Simulation summary

- Mo-terminated A15 Mo3Si(001) / 2.8 O atoms per nm² / Mo2Si-terminated A15 Mo3Si(001) junction, listed in order from bottom to top, close-packed rows aligned in plane: r2SCAN (remark: this method missed its lab check; an idealized interface) work of separation (at the weakest cut) 3.77 J/m²
- cubic yttria, interstitial hydrogen (H_i), charge 0, spin 1/2, about C3 symmetry, nucleus: O with 4 Y at 2.26 to 2.32 Å and 1 H at 2.51 Å, 2.51 Å from the atom with the most spin, mean of 3 alike: HSE06 (remark: this charge is never the stable one) principal ¹⁷O hyperfine value (smallest in size) -4.61 MHz, principal ¹⁷O hyperfine value (middle in size) -4.70 MHz, principal ¹⁷O hyperfine value (largest in size) -30.3 MHz, core-polarization part of the isotropic ¹⁷O hyperfine coupling 7.11 MHz
- HfZrO4 (HZO) [Pc], copper on the hafnium site (Cu_Hf), polar orthorhombic phase, Hf and Zr in alternate (001) planes, charge +1, spin 2, about C1 symmetry, nucleus: Cu with 6 O at 1.94 to 2.22 Å, part of the defect and with the most spin: DD-PBE0 on HSE06 geometries (remark: transition-metal guests' couplings missed their lab check; this charge is never the stable one; a lower, rearranged state exists; the orbital term is left out, and may be large) axial ⁶³Cu hyperfine coupling b (A∥ = a + 2b) 9.41 MHz
- Zr [P63/mmc], Ag migration by the vacancy mechanism, on Zr's site, paired with a vacancy of Zr: optB86b-vdW on r²SCAN geometries (remark: not checked against measurements) migration barrier (within the (001) plane) 0.81 eV, upper bound on the migration barrier (in all three dimensions) 0.89 eV, top of the highest hop in which the guest moves (above the lowest guest-vacancy pair) 0.81 eV, solute-vacancy binding energy (positive if they attract) 0.08 eV
- Si(111):H with one H per top Si, etch step (*Si)SiH3 + H2O(g) → *SiH + SiH3(OH)(g) (H2O breaking the last Si-Si back bond), 1.15 nm² surface cell: transition-state theory on ωB97M-V//r²SCAN+rVV10 with a CCSD(T) cluster correction (remark: r2SCAN+rVV10 missed its lab check on barriers) log10 of the rate of crossing the barrier in s⁻¹ (from the gas at 1 Torr, per free site, 25 °C) -23.2, log10 of the rate of crossing the barrier in s⁻¹ (from the gas at 1 Torr, per free site, 250 °C) -12.3, log10 of the rate of crossing the barrier in s⁻¹ (from the gas at 1 Torr, per free site, 600 °C) -6.3, log10 of the rate constant of crossing the barrier in s⁻¹ (from the adsorbed state, 25 °C) -16.5
- 2H-WS2 (P63/mmc) with Ta on 2% of the W sites (3.7×10²⁰ cm⁻³), bulk layered crystal, periodic array of neutral dopants, at the undoped r2SCAN+rVV10 lattice, no spin-orbit coupling: TASK on r²SCAN+rVV10 geometries (remark: not checked against measurements) shift of the valence band edge on doping (aligned at the host's cores) 0.053 eV, spectral weight kept by the valence band edge 97 %, share of the valence band edge on Ta 2.1 %, shift of the conduction band edge on doping (aligned at the host's cores) 0.018 eV, spectral weight kept by the conduction band edge 98 %, share of the conduction band edge on Ta 0.3 %
- GeNb3S6 [P6_3/mcm], r2SCAN-relaxed structure: HSE06 + Boltzmann transport with a constant mean free path (remark: not checked against measurements) transverse orbital magnetoresistance Δρ/ρ (averaged over three axes, with field times mean free path at 100 T nm) 1.9 %, transverse orbital magnetoresistance Δρ/ρ (averaged over three axes, with field times mean free path at 1000 T nm) 46 %, longitudinal orbital magnetoresistance Δρ/ρ (averaged over three axes, with field times mean free path at 100 T nm) 0.13 %, longitudinal orbital magnetoresistance Δρ/ρ (averaged over three axes, with field times mean free path at 1000 T nm) 0.82 %
- α-cristobalite SiO2(101) with 4.9 single silanols per nm², surface O atom (bonded to Si, and to Ru of the adsorbate; accepting an H bond from O; 0.4 Å below the adsorbate-free surface's top heavy atom) beside the adsorbed product of the step O-Ru(C5H5)* + N2H4 → O-Ru(NHNH2)* + CpH (earlier: RuCp2 binds at O-H and loses Cp as CpH), coverage 0.61 per nm²: r²SCAN ΔSCF on r²SCAN+rVV10 geometries (remark: its lab check passed, but had no case like this; the product may have lower forms) core-level O 1s binding energy (from the vacuum level of the adsorbate-free surface, calibrated to one measured line) 535.99 eV, core-level O 1s binding-energy shift (relative to the substrate's own line) -1.99 eV, initial-state part of the O 1s shift (relative to the substrate's own line) -1.10 eV, final-state (screening) part of the O 1s shift (relative to the substrate's own line) -0.89 eV
- amorphous oxide with a metal composition of In:Ga:Zn = 3:1:1, In atom (bonded to 5 O; 2.23 Å from the defect) at an O vacancy (charge +2; the missing O was bonded to 3 In; nearest metals In at 2.2 Å, In at 2.2 Å, In at 2.7 Å, In at 3.4 Å and In at 3.6 Å): r2SCAN (remark: such values missed their lab check, which had only other elements; a learned potential made the glass; includes a lasting rearrangement of the glass; the sign means little, as η is near 1) quadrupole coupling C_Q of ¹¹⁵In -243 MHz, field-gradient asymmetry η 0.93
- V_O in a-In-Ga-O (In:Ga = 1:1), sample-averaged: DD-PBE0 (remark: a learned potential made the glass; not checked against measurements) transition level below conduction band (+2/0, between each charge's most stable site) 0.14 eV
- amorphous Al2O3 with 7.2 OH per 100 Å² of surface, reaction OH* + AcOH → OAc* + H2O (AcOH = acetic acid), 1.11 nm² supercell: r²SCAN+rVV10 (remark: one patch of a glass that a learned potential made; other bonds change too; the slab has a lower form) length of the new Al-O bond in the product 1.79 Å
- low-density a-InGaZnO4 model with ρ = 4.75 g·cm⁻³, In atom (bonded to 5 O and 1 H; to 5 O without the defect; 2.25 Å from the defect) at an O vacancy holding one H (charge +1; as H on metal; the missing O was bonded to 2 Ga and 1 Zn; nearest metals Zn at 2.0 Å, Ga at 2.5 Å, Ga at 3.3 Å, In at 3.6 Å and In at 3.7 Å): r2SCAN (remark: such values missed their lab check, which had only other elements; a learned potential made the glass; includes a lasting rearrangement of the glass) quadrupole coupling C_Q of ¹¹⁵In 147 MHz, field-gradient asymmetry η 0.78
- SiH4(a) + Br(a) → SiH3(a) + HBr(a) on tetragonal WSi2(112) (Si-terminated): r²SCAN+rVV10//rev-vdW-DF2 (remark: not checked against measurements) reaction energy (each species adsorbed separately) 0.74 eV
- the reaction CH3Br* → CH3* + Br* on Mo(110): r²SCAN+rVV10//rev-vdW-DF2 (remark: the same calculation in rev-vdW-DF2 missed its lab check) activation barrier from the adsorbed reactant 0.38 eV, energy of the transition state relative to the gas-phase reactant -0.64 eV
- Co(NO)_ads → Co_ads + NO_ads on cobalt (0001): harmonic transition-state theory on optB88-vdW//rev-vdW-DF2 (remark: the same calculation in rev-vdW-DF2 missed its lab check on barriers) log10 of the backward rate constant in s⁻¹ (300 °C, per site at unit coverages) 10.2
- Ni2Si (dinickel silicide) [Pnma], randomly located nickel vacancy defects (V_Ni), 12.0 defects per 100 lattice sites, i.e. 18% of the Ni sublattice: r²SCAN on PBEsol geometries rough share of the projected density of states at the Fermi level (on Si) 9 %, rough share of the projected density of states at the Fermi level (on Ni) 91 %
- interstitial H near the a-HfO2/a-Al2O3 interface, depth of 4.6 Å in amorphous Al2O3 from interface 2, 1 O neighbor(s) in charge state +1, 2 Al neighbor(s) in charge state -1: HISS (remark: one site in one model; the same calculation in HSE06 missed its lab check) transition level above valence band of amorphous HfO2 (+1/-1) 4.35 eV
- gaseous AlBr3(thf)⁻, doublet, in loosely held pieces, anion of: tribromo(tetrahydrofuran)aluminium: ωB97X-D3(BJ) zero-point energy 3.316 eV
- reaction Ti(N(CH3)2)2(C2H4)Cl* → Ti(N(CH3)2)2Cl* + C2H4* on Al-terminated Al3Ti(110): rev-vdW-DF2 (remark: this method puts whole depositions too far uphill) reaction energy (each species adsorbed separately) -0.12 eV
- β-Si3N4(0001) with 6.0 NH2/nm² and 6.0 NH/nm², band of the antisymmetric C-H stretch of CH3 bonded to N (2 modes per cell) at the reacting site after the step N-H* + SiMe2(NMe2)2 → N-SiMe2(NMe2)* + HNMe2, cell area 1.5 nm²: r²SCAN+rVV10 (remark: not checked against measurements; the product may have lower forms) infrared intensity (per cell, field normal to the surface) 5.5 km/mol
- amorphous oxide with a metal composition of In:Ga:Zn = 2:1:2, Ga atom (with a share of the trapped electrons; neighbours O at 1.90, 1.93, 1.93 and 2.11 Å; nearest metal Zn at 2.52 Å; 1.67 Å from the defect) at an O vacancy (charge 0; the missing O was bonded to 1 In, 1 Ga and 2 Zn; nearest metals Zn at 1.5 Å, Ga at 1.7 Å, In at 1.9 Å, Zn at 2.6 Å and Zn at 3.6 Å): LAK on r²SCAN geometries (remark: such values missed their lab check; a learned potential made the glass) quadrupole coupling C_Q of ⁷¹Ga 11.3 MHz, field-gradient asymmetry η 0.70
- zinc-blende GeSi [F-43m], interstitial K: HSE06 distance from the K atom to its nearest neighbour, Si (charge +1) 2.58 Å
- Br atom adsorbed on the Si-terminated NbSi2(10-12) surface: rev-vdW-DF2 shortest bond from adsorbate Br to surface Si 2.37 Å, shortest bond from adsorbate Br to surface Nb 2.77 Å
- an O vacancy with added 2 H near the interface of amorphous HfO2 on amorphous InGaZn4O7, 0.2 Å into the amorphous HfO2 from interface 1: TASK (remark: one site in one model; one charge is only metastable; the passivant doesn't stay bonded at the defect; the defect moves or rebonds away from this site; a nearby site is lower; a lower state of another sort isn't counted; includes a wider rearrangement of the stack; the same calculation in HSE06 missed its lab check) transition level above valence band of amorphous InGaZn4O7 (+4/+2) 2.69 eV
- 3C-silicon carbide, interstitial hydrogen next to antisite carbon on the silicon sublattice (H_i–C_Si), lowest-energy configuration for each charge state: DD-r²SCAN (remark: not checked against measurements) transition level above valence band (+1/0) 1.54 eV, pressure coefficient of the transition level's height above the valence band (+1/0) 4 meV/GPa, pressure coefficient of the transition level's depth below the conduction band (+1/0) -6 meV/GPa
- Ru(0001)-(2×2) with 0.25 ML of O in hcp sites, Cl atom (bonded to 3 Ru of the surface; one of 2 alike) of reacted Cl2 (split into 2 × Cl (on Ru)), 0.99 nm⁻² coverage: r²SCAN+rVV10 (remark: other products may be lower) shortest bond length Cl-Ru (to the surface) 2.44 Å, longest bond length Cl-Ru (to the surface) 2.51 Å, height above the adsorbate-free surface's top heavy atom 0.8 Å
- (-111) surface of β-ZrF4, reaction Zr* + 4 F* + 2 CO(g) → Zr vacancy + ZrF4(CO)2(g) at a top Zr atom (originally bonded to 6 F), 1.80 nm² surface cell: rev-vdW-DF2//r²SCAN+rVV10 (remark: not checked against measurements) overall reaction energy per atom removed 1.54 eV
- SiClI3 adsorbed on Si-terminated NiSi2(111): r²SCAN+rVV10//rev-vdW-DF2 (remark: the same calculation in rev-vdW-DF2 missed its lab check on binding energies) harmonic free energy of adsorption at 10 Pa (200 °C) 0.66 eV, harmonic free energy of adsorption at 10 Pa (300 °C) 0.93 eV, harmonic free energy of adsorption at 10 Pa (400 °C) 1.19 eV
- O substitutional at the Se site of freestanding single-layer 1T-HfSe2: rev-vdW-DF2 (remark: not checked against measurements) formation energy when neutral (from O2 gas and solid Se) -2.98 eV
- MgO(111) pre-fluorinated to 13.1 bridging F/nm², with 2.2 O/nm² subsequently replaced at 2 F per O, 0.92 nm² surface cell: r²SCAN+rVV10 (remark: a rebuilt layer, which a real surface needn't reach; from a provisional projection) mean ICOHP of the intact back bonds to F before the modification (lifted surface Mg bonded to 1 F of the added atoms) -1.32 eV, mean ICOHP of the intact back bonds to F after the modification (lifted surface Mg bonded to 1 F of the added atoms) -1.38 eV
- pristine W(110), reaction Mo(CO)6 → Mo(CO)5* + CO* at a full inhibitor layer of (dimethylamino)trimethylsilane (bound by SiMe3(NMe2) → SiC5H14N* + ½ H2; 2.0 per nm²), less one molecule per cell,, in-plane cell area 1.48 nm², pressure of the gas 10 Pa: transition-state theory on rev-vdW-DF2//r²SCAN+rVV10 (remark: not checked against measurements; an upper limit; other bonds change too; with estimated vibrations) log10 of the net rate per site in s⁻¹, ignoring competing reactions (150 °C) 4.2, log10 of the net rate per site in s⁻¹, ignoring competing reactions (250 °C) 4.2, log10 of the net rate per site in s⁻¹, ignoring competing reactions (350 °C) 4.1
- LiNbO3 (LN) [R3c], structure type LiNbO3, shear plane (0001), shear direction [2-1-10], other σij = 0: r2SCAN strain normal to the plane (at 14.8% shear strain) 1.9 %, strain normal to the plane (at 15.8% shear strain) 2.2 %, strain normal to the plane (at 17.5% shear strain) 2.7 %